{"compound": "Ag6InSb", "space_group": "No. 139", "method": "r²SCAN", "density of states within about 0.2 eV of the Fermi level [states/eV per atom]": 0.248}
{"compound": "SrSn2Te3", "space_group": "No. 164", "method": "HSE", "elastic Debye temperature [K]": 213.1}